DFT results

Formula, Case, Theory, ¹⁴N HFC principal value Aii (lowest in magnitude) [MHz], ¹⁴N principal hyperfine coupling constant (middle by magnitude) [MHz], Largest-magnitude principal value of the ¹⁴N hyperfine tensor [MHz], Core polarisation term of the ¹⁴N isotropic HFCC [MHz]
alpha-gallium nitride, "defect pair of zinc replacing gallium and arsenic replacing nitrogen, charge 0, spin 1/2, about Cs symmetry, nucleus: N with 3 Ga at 1.92 to 1.93 Å and 1 Zn at 1.96 Å, 3.27 Å from the atom with the most spin", HSE, 3.25, 3.31, 14.1, -3.53